DFT results

formula, symmetry, theory, result
SrSiF6, "R-3m, No. 166", "r2SCAN, fully quasi-harmonic", direction-averaged CLTE at 300 K (full QHA with r2SCAN) 26.4 ×10⁻⁶ K⁻¹
DyPdGa2 intermetallic, "Cmcm, No. 63", r²SCAN, direction-averaged CLTE at 300 K (full QHA with r2SCAN) 14.1 ×10⁻⁶ K⁻¹; fraction of the positive contribution to thermal expansion canceled by modes with negative Grüneisen parameters at 300 K (r2SCAN) 0.0 %
CaCd3Ge4P8, P-4, r²SCAN, direction-averaged CLTE at 300 K (full QHA with r2SCAN) 4.1 ×10⁻⁶ K⁻¹; fraction of the positive contribution to thermal expansion canceled by modes with negative Grüneisen parameters at 300 K (r2SCAN) 34 %; r2SCAN linear CTE along the least expanding axis at 300 K -8.3 ×10⁻⁶ K⁻¹
calcium lead telluride (CaPb3Te4), "Pm-3m, No. 221", "r2SCAN, fully quasi-harmonic", direction-averaged CLTE at 300 K (full QHA with r2SCAN) 25.1 ×10⁻⁶ K⁻¹
potassium sodium telluride (KNaTe), "Pnma, No. 62", r2SCAN+rVV10, "direction-averaged CLTE at 300 K (full QHA with r2SCAN) 30.8 ×10⁻⁶ K⁻¹; fraction of the positive contribution to thermal expansion canceled by modes with negative Grüneisen parameters at 300 K (r2SCAN) 0.0 %; adiabatic temperature change with pressure dT_ad/dP (300 K, r2SCAN with dispersion) 19.9 K/GPa"
B3 BeSe, -, r²SCAN, direction-averaged CLTE at 300 K (full QHA with r2SCAN) 7.9 ×10⁻⁶ K⁻¹; magnitude of negative relative to positive mode contributions to the thermal expansion coefficient at 300 K (r2SCAN) 0.0 %
inverse Heusler Fe2CoSi, -, r²SCAN, direction-averaged CLTE at 300 K (full QHA with r2SCAN) 11.6 ×10⁻⁶ K⁻¹; fraction of the positive contribution to thermal expansion canceled by modes with negative Grüneisen parameters at 300 K (r2SCAN) 0.0 %
Ca2Pb intermetallic, "Pnma, No. 62", r²SCAN, direction-averaged CLTE at 300 K (full QHA with r2SCAN) 17.7 ×10⁻⁶ K⁻¹; magnitude of negative relative to positive mode contributions to the thermal expansion coefficient at 300 K (r2SCAN) 5 %